First-principles data

We ran HSE06 on TlCdGaS4 (space group I-4, #82) and found that its calculated least direct gap is 2.18 eV.
We ran PBE on a (110)-oriented LiPt2Ga surface (space group Fm-3m, #225) and found that its surface energy is 1.03 J/m².
We ran r²SCAN on GaN: GaN with 2 N and 2 H added, in charge state +2, structure 8e333e and found that its energy from the start is -0.63 eV.
We ran r²SCAN on F|Ge1Si1|H at +0.9% strain with 15×10¹² electrons per cm² and found that its Stark shift of the gap is 33 meV.
We ran our DFT code (r2SCAN) on GaAs with 35% AlAs, doped with 10^16.4 cm⁻³ Zn, grown at 675 °C with anion share 0.6 and 10^−1 bar of hydrogen, annealed at 400 °C (remark: in holes, at the solubility limit) and found that its log10 of the doping limit per cm³ is 20.22.
We ran RPBE on the (11-21) surface of Y3PdAg2In3 (space group P-62m) and found that its adsorption energy of N by RPBE is -0.97 eV.
When YSF (space group P63mc, #186) is calculated with an optimally tuned hybrid with spin-orbit coupling, the calculated band gap is 4.35 eV.
We ran VASP (PBEsol) on GaAs:Be (N_Be = 10^16.8 cm⁻³, T_growth = 900 °C, anion share = 0.5) (remark: in holes, at the solubility limit) and found that its log10 of the doping limit per cm³ is 20.77.
When Rb2BaCdF6 (space group P21, #4) is calculated with r²SCAN, the density is 4.47 g/cm³ and the cohesive energy is 4.13 eV/atom.
We ran B3LYP-D3(BJ) on Ge(tBu)Cl2(NMe2), 200 °C and found that its reaction energy on oxide is -0.46 eV.
We ran r2SCAN+rVV10 on Ba2Ge2H (space group Pmmn, #59) and found that its density is 5.08 g/cm³, its energy above competing phases is 55 meV/atom, its cohesive energy is 3.62 eV/atom and its states at Fermi level is 0.41 per eV per atom.
When CoInO3 (space group P21/m, #11) is calculated with r2SCAN+U, the energy of formation is -1.51 eV per atom.
We ran PBEsol on Hf2PdZn2 (space group I4/mmm, #139) and found that its energy of formation is -0.32 eV per atom.
We ran r²SCAN on hexagonal WC (space group P-6m2) and found that its energy of formation is -0.18 eV per atom. In experiments on it, the formation enthalpy is -9.67 kcal/mol (α, 298.15 K).
We ran r²SCAN on Tl2Sr3Pb2F12 (space group Cm) and found that its volume is 18.5 Å³ per atom.
We ran HSE (32% exact exchange) on the Sn impurity in Al27Ga19In2N48 and found that its energy over the unstrained binaries is 33 meV per cation.
We ran r2SCAN+rVV10 on InSbO4 (space group P-421m, #113) and found that its energy of formation is -1.78 eV per atom.
When a (110)-oriented B2 HfOs surface is calculated with RPBE, the adsorption energy of N by RPBE is -1.16 eV.
When a (010)-oriented Tl2AgPS4 surface (space group C222, #21) is calculated with r2SCAN+rVV10, the semilocal ionisation energy is 4.32 eV and the semilocal electron affinity is 2.77 eV.
When Ti(SO3)(SO4) (space group P3, #143) is calculated with G0W0 with spin-orbit coupling, the calculated band gap is 4.55 eV.
We ran our DFT code (LDA) on phosphorus in silicon (001) strained by +4% and exposed to arsenic at Δμ = 0 eV and found that its surface energy is 0.554 J/m², its clearing potential is -0.849 eV, its mean surface stress is 1.96 N/m, its distance to a phase boundary is 0.74 eV and its segregation energy is 0.0676 eV.
When CaHf(BO3)2 (space group R-3, #148) is calculated with r2SCAN+U, scaled to measurement, the energy of Mn²⁺'s emission from r2SCAN+U is 2.27 eV.
When a (100)-oriented TbCoGe3 surface (space group I4mm, #107) is calculated with PET-MAD, on a structure that it relaxed and DFT didn't, the adsorption energy of C by a learned potential, which relaxed the structure is 2.02 eV, the adsorption energy of CH3 by a learned potential, which relaxed the structure is 0.35 eV and the adsorption energy of C less that of CH3 by a learned potential, which relaxed the structure is 1.66 eV.
We ran r²SCAN on CsZr2As3 (space group P-3m1, #164) and found that its calculated band gap is 0.00 eV.
We ran PBE on YCo2B2 (space group I4/mmm, #139) and found that its density is 6.40 g/cm³, its energy above competing phases is -61 meV/atom, its cohesive energy is 5.92 eV/atom and its states at Fermi level is 0.32 per eV per atom.
When LiMg6Zn2ScO10 (space group C2/m, #12) is calculated with r²SCAN, the energy of formation is -2.73 eV per atom.
We ran r²SCAN on PbF2 (space group Fm-3m, #225) and found that its electronic permittivity by r2SCAN is 3.19. Experiment gives it an electronic permittivity of 2.9 (fluorite, approximate value).
When V2MoO8 (space group Pmmn, #59) is calculated with HSE06, the calculated least direct gap is 2.61 eV.
When defect chalcopyrite HgGa2Se4 is calculated with HSE06+D3, the energy of formation is -0.61 eV per atom.
When a (20-21)-oriented PrMgGa surface (space group P-62m, #189) is calculated with r²SCAN, the surface energy is 1.13 J/m².
When interstitial H in TcCoAl4 (space group F222) is calculated with r²SCAN, the binding energy of one added H atom is -0.93 eV, the volume that one added H atom takes up is 3.7 Å³ and the change of the cell's net moment with one H atom added is 1 μB.
We ran r2SCAN+rVV10 on Ba2ThP2 (space group P-3m1, #164) and found that its calculated band gap is 0.00 eV.